Task: estimate the DFT-PBEsol result for SrLaAg2Sb2 (P-3m1, No. 164).
Answer: volume 26.7 A^3/atom